DFT results

O dangling bond backed by one Hf near the amorphous HfO2/monolayer MoS2 interface, 1.4 Å into the amorphous HfO2 from interface 1, total charge 0, reaction: O-H + H′2 → O-H′ + HH′
functional: r²SCAN+rVV10
remark: one path at one site in one model; not checked against measurements
E_rel of the initial state (ref. charge-neutral passivated site alone and free H2): 0.27 eV
energy of the final configuration relative to an isolated uncharged passivated centre and one H2 molecule in vacuum: 0.27 eV